Computed values

crystal & case & functional & remark & result \\
\hline
Ga vacancy near the interface between Al$_2$O$_3$ and Ga-terminated GaAs(001) & 9.0 Å into the GaAs from interface 2, the lower cation-terminated (001) face of GaAs against Al2O3, at a site bonded to 4 As & r2SCAN meta-GGA & one site in one model; a metastable level in HSE06; the same calculation in HSE06 missed its lab check & transition level above valence band of GaAs (-1/-2) 0.21 eV \\
interstitial H near the interface of HfO2 on GaAs(110) & 0.2 Å into the GaAs from interface 2, the lower (110) face of GaAs against HfO2, bonded to 1 O at charge +1, bonded to 2 Hf at charge -1 & HSE06 hybrid DFT & one site in one model; one charge is only metastable; its depth differs with its charge; this method missed its lab check & transition level above valence band of GaAs (0/-1) -0.20 eV; transition level below conduction band of GaAs (0/-1) 1.45 eV; transition level above valence band of amorphous HfO2 (0/-1) 2.90 eV; transition level below conduction band of amorphous HfO2 (0/-1) 2.65 eV \\
H_i near the interface of Al$_{0.25}$Ga$_{0.75}$As grown pseudomorphically on GaAs(001) & 5.6 Å into the Al0.25Ga0.75As from interface 1, bonded to 1 As + 1 Ga at charge +1, bonded to 1 Al at charge -1 & TASK & one site in one model; a metastable level in HSE06; its depth differs with its charge; the same calculation in HSE06 missed its lab check & transition level above valence band of GaAs (0/-1) 0.08 eV \\
an As vacancy near the interface of pseudomorphic In0.5Ga0.5P on GaAs(001) & 2.1 Å into the GaAs from interface 1, at a site bonded to 4 Ga & HSE06 hybrid DFT & one site in one model; the defect moves or rebonds away from this site; not converged with the cell's size; this method missed its lab check & transition level above valence band of GaAs (-1/-3) 1.03 eV; transition level below conduction band of GaAs (-1/-3) 0.21 eV; transition level above valence band of In0.5Ga0.5P (-1/-3) 1.39 eV; transition level below conduction band of In0.5Ga0.5P (-1/-3) 0.37 eV \\